When Mo diffusion via vacancies in trigonal divanadium nitride (space group P-31m) (replacing vanadium, with a vanadium-site vacancy as its partner) is calculated with RPBE on r2SCAN geometries (remark: not checked against measurements; a lower path may be missing; activation energies built on it missed their lab check), the E_m in the (001) plane is 2.57 eV, the E_m (3D), upper bound is 3.11 eV and the peak energy of the highest impurity–vacancy exchange step, measured from the most strongly bound impurity–vacancy pair is 2.50 eV.

We ran optB86b-vdW on r2SCAN geometries on Ga diffusion via vacancies in tetragonal niobium trialuminide (space group I4/mmm) (replacing aluminum, with an aluminum-site vacancy as its partner) (remark: not checked against measurements; activation energies built on it missed their lab check) and found that its E_m in the (001) plane is 0.91 eV, its E_m (3D), upper bound is 1.11 eV and its peak energy of the highest impurity–vacancy exchange step, measured from the most strongly bound impurity–vacancy pair is 0.76 eV.

We ran RPBE on r2SCAN geometries on W migration by the vacancy mechanism in OsAl (space group Pm-3m) (on Al's site, paired with a vacancy of Al) (remark: not checked against measurements; activation energies built on it missed their lab check) and found that its barrier to long-range 3D migration is 5.13 eV and its peak energy of the highest impurity–vacancy exchange step, measured from the most strongly bound impurity–vacancy pair is 5.13 eV.

We ran r2SCAN meta-GGA on diffusion of the O self-interstitial along the (001) twin boundary in monoclinic HfO2 (q = -2 e) (remark: this method missed its lab check; no finite-size charge correction) and found that its barrier height for diffusive migration along [100] is 1.12 eV, its barrier height for diffusive migration along [010] is 1.12 eV and its excess migration barrier over bulk for the easiest direction is 0.90 eV.

We ran HSE06 hybrid DFT on vacancy-assisted diffusion of substitutional S on Si sites in 4H-silicon carbide (path: the lowest for long-range travel within one plane, charge +1) (remark: not checked against measurements) and found that its migration energy is 6.31 eV.

When Rh migration by the vacancy mechanism in Ta2N (space group P-31m) (on Ta's site, paired with a vacancy of Ta) is calculated with RPBE on r2SCAN geometries (remark: not checked against measurements; activation energies built on it missed their lab check), the E_m in the (001) plane is 3.09 eV, the E_m (3D), upper bound is 3.62 eV and the peak energy of the highest impurity–vacancy exchange step, measured from the most strongly bound impurity–vacancy pair is 1.57 eV.

When Pd migration by the interstitial mechanism in TaB2 (space group P6/mmm) is calculated with optB86b-vdW on r2SCAN geometries (remark: not checked against measurements), the E_m in the (001) plane is 4.13 eV, the E_m (3D), upper bound is 4.17 eV, the solution energy at the highest saddle point, relative to bulk Pd is 10.62 eV, the true interstitial energy above the ground-state configuration on a host lattice site is 3.98 eV and the migration barrier for purely interstitial diffusion, without occupying a host lattice site is 0.15 eV.

When Ni migration by the vacancy mechanism in Ni3Si (space group Pm-3m) (self-diffusion) is calculated with optB86b-vdW on r2SCAN geometries (remark: not checked against measurements; an upper bound; activation energies built on it missed their lab check), the barrier to long-range 3D migration is 1.02 eV.

When diffusion of the pair of substitutional Sb and a vacancy on Si sites along the (112)[1-10] symmetric tilt grain boundary in C11b MoSi2 is calculated with RPBE (remark: not checked against measurements), the barrier height for diffusive migration along [1-10] is 2.74 eV, the barrier height for diffusive migration along [11-1] is 3.92 eV, the excess migration barrier over bulk for the easiest direction is 1.86 eV and the migration barrier in the easiest direction minus the bulk's, plus the segregation energy is -1.11 eV.

When Na migration by the interstitial mechanism in MoC (space group P-6m2) is calculated with RPBE on r2SCAN geometries (remark: not checked against measurements), the E_m in the (001) plane is 0.65 eV, the barrier to long-range 3D migration is 1.34 eV and the solution energy at the highest saddle point, relative to bulk Na is 11.34 eV.

We ran HSE06 hybrid DFT on Hf migration by the interstitial mechanism in cubic Y2O3 (space group Ia-3) (path: the lowest for long-range travel, charge +2) (remark: not checked against measurements) and found that its migration energy is 2.13 eV, its volume of migration, defined as +∂E_m/∂p is 5.4 Å3, its dE_m/dε for in-plane biaxial strain, (001) plane (ε > 0 in tension, min. over orientations) is -181 meV/%, its strain derivative of the migration barrier for biaxial strain in the (001) plane (tensile positive), maximum over orientations is 53 meV/%, its min. dE_m/dε over orientations (uniaxial stress ∥ [110], tensile ε > 0) is -163 meV/% and its max. dE_m/dε over orientations (uniaxial stress ∥ [110], tensile ε > 0) is 95 meV/%.

When In diffusion via vacancies in trigonal ditungsten carbide (space group P-31m) (replacing tungsten, with a tungsten-site vacancy as its partner) is calculated with optB86b-vdW on r2SCAN geometries (remark: not checked against measurements; activation energies built on it missed their lab check), the E_m in the (001) plane is 3.63 eV, the E_m (3D), upper bound is 3.86 eV and the peak energy of the highest impurity–vacancy exchange step, measured from the most strongly bound impurity–vacancy pair is 3.63 eV.

We ran r2SCAN meta-GGA on Cd diffusion via vacancies in tetragonal Ti2CN (space group I4_1/amd) (ordered alloy, substitutional on the Ti site, paired with a Ti vacancy) (remark: not checked against measurements; activation energies built on it missed their lab check) and found that its barrier to long-range 3D migration is 4.20 eV and its peak energy of the highest impurity–vacancy exchange step, measured from the most strongly bound impurity–vacancy pair is 1.52 eV.

When Ti diffusion via vacancies in cubic ScAl (space group Pm-3m) (replacing scandium, with a scandium-site vacancy as its partner) is calculated with RPBE on r2SCAN geometries (remark: not checked against measurements; the whole cell distorts, so it may depend on the cell's size; activation energies built on it missed their lab check), the barrier to long-range 3D migration is 1.53 eV and the peak energy of the highest impurity–vacancy exchange step, measured from the most strongly bound impurity–vacancy pair is 1.53 eV.

We ran PBEsol on r2SCAN geometries on Na diffusing interstitially in tetragonal dimolybdenum nitride (space group I4_1/amd) (remark: not checked against measurements; the host's order may not be its lowest; the perfect host can distort, which makes this less sure) and found that its barrier to long-range 3D migration is 0.58 eV and its solution energy at the highest saddle point, relative to bulk Na is 7.23 eV.

When Li diffusion via vacancies in orthorhombic zirconium disilicide (space group Cmcm) (replacing Si, paired with a vacancy on the Si sublattice, axis lengths c < a < b) is calculated with r2SCAN meta-GGA (remark: not checked against measurements; activation energies built on it missed their lab check), the energy barrier for migration parallel to [001] is 1.14 eV, the upper bound on the migration barrier within the (010) plane is 1.17 eV, the E_m (3D), upper bound is 1.82 eV and the peak energy of the highest impurity–vacancy exchange step, measured from the most strongly bound impurity–vacancy pair is 0.82 eV.

When Au migration by the interstitial mechanism in RuSi (space group Pm-3m) is calculated with PBEsol on r2SCAN geometries (remark: not checked against measurements; sensitive to the numerical settings), the barrier to long-range 3D migration is 1.11 eV and the solution energy at the highest saddle point, relative to bulk Au is 9.57 eV.

When Co diffusion via vacancies in cubic platinum dialuminide (space group Fm-3m) (replacing aluminum, with an aluminum-site vacancy as its partner) is calculated with r2SCAN meta-GGA (remark: not checked against measurements; activation energies built on it missed their lab check), the energy barrier for migration parallel to [1-10] is 0.99 eV, the E_m (3D), upper bound is 1.02 eV and the peak energy of the highest impurity–vacancy exchange step, measured from the most strongly bound impurity–vacancy pair is 0.99 eV.

When Σ5 (210)[001] symmetric tilt grain-boundary diffusion of interstitial H in CsCl-type RuAl is calculated with RPBE (remark: not checked against measurements), the barrier height for diffusive migration along [001] is 0.26 eV, the barrier height for diffusive migration along [1-20] is 0.69 eV, the excess migration barrier over bulk for the easiest direction is 0.07 eV and the migration barrier in the easiest direction minus the bulk's, plus the segregation energy is -0.33 eV.

We ran r2SCAN meta-GGA on vanadium diffusion via vacancies in trigonal Ni2Al3 (space group P-3m1) (replacing nickel, with a nickel-site vacancy as its partner) (remark: not checked against measurements; an upper bound; activation energies built on it missed their lab check) and found that its E_m in the (001) plane is 2.64 eV, its E_m (3D), upper bound is 3.40 eV and its peak energy of the highest impurity–vacancy exchange step, measured from the most strongly bound impurity–vacancy pair is 1.89 eV.

We ran r2SCAN meta-GGA on vacancy-assisted diffusion of substitutional Sn on Zn sites in zinc-blende ZnS (path: the lowest for long-range travel, charge 0) (remark: not checked against measurements) and found that its migration energy is 1.34 eV.

We ran PBEsol on r2SCAN geometries on Si diffusion via vacancies in cubic silver (space group Fm-3m) (replacing silver, with a silver-site vacancy as its partner) (remark: not checked against measurements) and found that its barrier to long-range 3D migration is 0.48 eV, its peak energy of the highest impurity–vacancy exchange step, measured from the most strongly bound impurity–vacancy pair is 0.48 eV and its E_b(solute–vacancy), with E_b > 0 for attraction is 0.01 eV.

We ran r2SCAN meta-GGA on diffusion of the pair of substitutional P and a vacancy on Rh sites along the Σ5 (310)[001] symmetric tilt grain boundary in CsCl-type RhAl (remark: not checked against measurements) and found that its barrier height for diffusive migration along [001] is 2.03 eV.

We ran r2SCAN meta-GGA on Ag migration by the interstitial mechanism in NbN (space group P-6m2) (remark: not checked against measurements; a lower, disordered structure isn't counted) and found that its E_m in the (001) plane is 1.54 eV, its barrier to long-range 3D migration is 2.28 eV and its solution energy at the highest saddle point, relative to bulk Ag is 15.07 eV.

When Pt diffusing interstitially in trigonal diniobium nitride (space group P-31m) is calculated with optB86b-vdW on r2SCAN geometries (remark: not checked against measurements; a lower, disordered structure isn't counted), the E_m in the (001) plane is 0.82 eV, the barrier to long-range 3D migration is 1.94 eV and the solution energy at the highest saddle point, relative to bulk Pt is 6.29 eV.

We ran r2SCAN meta-GGA on Ge diffusion via vacancies in hexagonal zirconium diboride (space group P6/mmm) (replacing zirconium, with a zirconium-site vacancy as its partner) (remark: not checked against measurements; activation energies built on it missed their lab check) and found that its E_m in the (001) plane is 4.50 eV, its E_m (3D), upper bound is 8.45 eV and its peak energy of the highest impurity–vacancy exchange step, measured from the most strongly bound impurity–vacancy pair is 4.50 eV.

When diffusion of the pair of substitutional Al and a vacancy on Ti sites along the Σ5 (001) twist grain boundary in rock-salt TiN is calculated with RPBE (remark: not checked against measurements), the barrier height for diffusive migration along [310] is 1.95 eV, the barrier height for diffusive migration along [-130] is 1.95 eV, the excess migration barrier over bulk for the easiest direction is -1.53 eV and the migration barrier in the easiest direction minus the bulk's, plus the segregation energy is -2.67 eV.

When Nb diffusion via vacancies in cubic hafnium carbide (space group Fm-3m) (replacing hafnium, with a hafnium-site vacancy as its partner) is calculated with optB86b-vdW on r2SCAN geometries (remark: not checked against measurements; activation energies built on it missed their lab check), the barrier to long-range 3D migration is 6.15 eV and the peak energy of the highest impurity–vacancy exchange step, measured from the most strongly bound impurity–vacancy pair is 6.15 eV.

We ran r2SCAN meta-GGA on Mg diffusing interstitially in hexagonal niobium disilicide (space group P6_222) (remark: not checked against measurements) and found that its energy barrier for migration parallel to [001] is 1.01 eV, its barrier to long-range 3D migration is 1.27 eV and its solution energy at the highest saddle point, relative to bulk Mg is 5.42 eV.

We ran r2SCAN meta-GGA on diffusion of the Co self-interstitial along the coincidence interface of B20 CoSi(001) with Ti(0001) (CSL-type match of 6:15 surface cells, in-plane rotation 0°, Ti strain 3.4% and -0.5%) (remark: this method missed its lab check; an idealized interface; the host has moments that may be an artifact; not relaxed in its magnetic state; r2SCAN probably overstates its magnetism; may not be fully relaxed; the interface was relaxed in a higher electronic state) and found that its barrier height for diffusive migration along [100] is 1.72 eV, its barrier height for diffusive migration along [010] is 1.86 eV, its excess migration barrier over bulk for the easiest direction is 0.33 eV and its migration barrier in the easiest direction minus the bulk's, plus the segregation energy is -4.40 eV.

When (101) twin-boundary diffusion of interstitial N in MnP-type NiSi is calculated with RPBE (remark: not checked against measurements; a path might leave an antisite behind; some host atoms leave their sites in the lowest form), the barrier height for diffusive migration along [010] is 1.43 eV, the excess migration barrier over bulk for the easiest direction is 0.69 eV and the migration barrier in the easiest direction minus the bulk's, plus the segregation energy is -0.79 eV.

We ran optB86b-vdW on r2SCAN geometries on Cd diffusing interstitially in orthorhombic titanium disilicide (space group Fddd) (lattice parameters a < b < c) (remark: not checked against measurements) and found that its energy barrier for migration parallel to [100] is 0.85 eV, its barrier to long-range 3D migration is 1.04 eV and its solution energy at the highest saddle point, relative to bulk Cd is 5.12 eV.